Computed values

- Sr2Mg4Ag3Zn (P-4m2): r2SCAN meta-GGA heat of formation -0.2 eV per atom
- AcBiV2O8 (I-4m2): r2SCAN meta-GGA heat of formation -2.7 eV per atom